DFT results

a-In–Ga–Zn–O with cation ratio In:Ga:Zn = 4:1:1, O atom (bonded to 3 In and 1 Zn; 3.98 Å from the defect) at an O vacancy (charge +2; the missing O was bonded to 3 In and 1 Ga; nearest metals Ga at 1.6 Å, In at 2.1 Å, In at 2.5 Å, In at 2.8 Å and In at 3.3 Å)
functional: r²SCAN
remark: not checked against measurements; a learned potential made the glass; without the cell's charged background, about 0.2 eV higher per unit of positive charge; with the core hole its sign may differ
initial-state oxygen 1s core-electron binding energy minus its mean value in the film without defects: 0.50 eV
defect-induced initial-state shift in the O 1s binding energy of the same atom: -0.17 eV

a-In-Ga-O (cation ratio In:Ga = 3:1), O atom (bonded to 4 In; to 3 In without the defect; 2.69 Å from the defect) at interstitial H (charge -1; as H on metal; nearest metals In at 1.8 Å, In at 2.1 Å, In at 3.1 Å, In at 3.5 Å and In at 3.7 Å)
functional: r²SCAN
remark: not checked against measurements; a learned potential made the glass; usually not the lowest form at this charge; without the cell's charged background, about 0.2 eV higher per unit of positive charge; with the core hole its sign may differ
initial-state oxygen 1s core-electron binding energy minus its mean value in the film without defects: -0.49 eV
defect-induced initial-state shift in the O 1s binding energy of the same atom: -0.07 eV

InGaZnO4 with an amorphous structure, O atom (bonded to 2 In, 1 Ga and 1 Zn; 3.16 Å from the defect) at an O vacancy holding two H (charge 0; as two H on metals; the missing O was bonded to 1 Ga and 3 Zn; nearest metals Zn at 1.7 Å, Zn at 1.9 Å, Zn at 2.5 Å, Ga at 3.1 Å and In at 3.4 Å)
functional: r²SCAN
remark: not checked against measurements; a learned potential made the glass; with the core hole its sign may differ
initial-state oxygen 1s core-electron binding energy minus its mean value in the film without defects: -0.01 eV
defect-induced initial-state shift in the O 1s binding energy of the same atom: -0.12 eV

a-In–Ga–Zn–O with cation ratio In:Ga:Zn = 2:2:1, O atom (bonded to 3 In and 1 Ga; to 3 In without the defect; 3.67 Å from the defect) at interstitial H (charge -1; as a hydroxyl; nearest metals Ga at 2.4 Å, In at 2.4 Å, Zn at 2.5 Å, Zn at 2.7 Å and In at 3.1 Å)
functional: r²SCAN
remark: not checked against measurements; a learned potential made the glass; metals trap two of the electrons, and in HSE06 such forms are almost never as stable as charge +1; includes a lasting rearrangement of the glass; without the cell's charged background, about 0.2 eV higher per unit of positive charge; with the core hole its sign may differ
initial-state oxygen 1s core-electron binding energy minus its mean value in the film without defects: 0.06 eV
defect-induced initial-state shift in the O 1s binding energy of the same atom: 0.02 eV

a-In–Ga–Zn–O with cation ratio In:Ga:Zn = 1:1:4, O atom (bonded to 1 In, 1 Ga and 2 Zn; 2.94 Å from the defect) at an O vacancy holding two H (charge 0; as two H on metals; the missing O was bonded to 1 Ga and 2 Zn; nearest metals Zn at 1.8 Å, Zn at 1.9 Å, Ga at 2.4 Å, Zn at 3.3 Å and Ga at 3.3 Å)
functional: r²SCAN
remark: not checked against measurements; a learned potential made the glass; with the core hole its sign may differ
initial-state oxygen 1s core-electron binding energy minus its mean value in the film without defects: 0.46 eV
defect-induced initial-state shift in the O 1s binding energy of the same atom: -0.28 eV

a-In–Ga–Zn–O with cation ratio In:Ga:Zn = 3:1:2, O atom (bonded to 4 In; 3.05 Å from the defect) at an O vacancy holding one H (charge -1; as H on metal; the missing O was bonded to 2 In, 1 Ga and 1 Zn; nearest metals Zn at 1.9 Å, Ga at 2.0 Å, In at 2.1 Å, In at 2.4 Å and Ga at 3.4 Å)
functional: r²SCAN
remark: not checked against measurements; a learned potential made the glass; it may ionize in a larger cell; metals trap two of the electrons, and in HSE06 such forms are almost never as stable as charge +1; without the cell's charged background, about 0.2 eV higher per unit of positive charge; with the core hole its sign may differ
initial-state oxygen 1s core-electron binding energy minus its mean value in the film without defects: 0.18 eV
defect-induced initial-state shift in the O 1s binding energy of the same atom: -0.16 eV

a-In-Ga-O (cation ratio In:Ga = 1:5), O atom (bonded to 1 In and 2 Ga; 3.76 Å from the defect) at interstitial H (charge -1; as H on metal; nearest metals Ga at 1.7 Å, Ga at 1.8 Å, Ga at 2.3 Å, Ga at 2.8 Å and In at 3.3 Å)
functional: r²SCAN
remark: not checked against measurements; a learned potential made the glass; usually not the lowest form at this charge; without the cell's charged background, about 0.2 eV higher per unit of positive charge; with the core hole its sign may differ
initial-state oxygen 1s core-electron binding energy minus its mean value in the film without defects: -0.60 eV
defect-induced initial-state shift in the O 1s binding energy of the same atom: -0.11 eV

amorphous In-Ga-Zn oxide (In:Ga:Zn = 5:1:3), O atom (bonded to 2 In and 1 Zn; 3.80 Å from the defect) at an O vacancy holding two H (charge 0; as two H on metals; the missing O was bonded to 3 In and 1 Zn; nearest metals In at 1.9 Å, In at 2.5 Å, In at 2.5 Å, Zn at 2.6 Å and In at 3.6 Å)
functional: r²SCAN
remark: not checked against measurements; a learned potential made the glass; with the core hole its sign may differ
initial-state oxygen 1s core-electron binding energy minus its mean value in the film without defects: -0.54 eV
defect-induced initial-state shift in the O 1s binding energy of the same atom: 0.03 eV